scalar-relativistic CCSD(T) gives a neutral Rb atom interacting with a neutral Sb atom in vacuum (lowest electronic state found, classical scattering by the repulsive part of the potential, by centre-of-mass energy) (remark: not checked against measurements) a MTCS at 100 eV of 5.50 Å², a MTCS at 300 eV of 3.35 Å², a MTCS at 1000 eV of 1.84 Å² and a MTCS at 3000 eV of 0.963 Å².

detailed balance with unit sticking on optB88-vdW//rev-vdW-DF2 predicts that TaCp(CO)4 adsorbed on Si-terminated TaSi2(10-12) (remark: the same calculation in rev-vdW-DF2 missed its lab check on binding energies; the surface itself rearranges) has a base-10 logarithm of the desorption rate constant in s⁻¹ at 200 °C of 7.3, a base-10 logarithm of the desorption rate constant in s⁻¹ at 300 °C of 9.5 and a base-10 logarithm of the desorption rate constant in s⁻¹ at 400 °C of 11.0.

B2GP-PLYP-D3(BJ)//ωB97X-D3(BJ) predicts that gaseous [InI3]2 (name: indium triiodide dimer) (remark: not checked against measurements; probably a little low, as the bonds to iodine come out too short) has an electron affinity at the fixed neutral geometry of 1.62 eV and a vertical detachment energy of the anion of 3.60 eV.

HSE06 on r2SCAN geometries predicts that ordered B-for-Si substitution (1 per 32 Si sites) in elemental silicon (Fd-3m, No. 227) (neutral Si31B cell of symmetry I-43m, in shear on (111) along [11-2], other stresses relaxed) (remark: not checked against measurements; a rough estimate, from a coarse k-mesh; earlier instabilities weren't tested) has a theoretical shear strength estimated at the r2SCAN peak-stress strain of 10.0 GPa.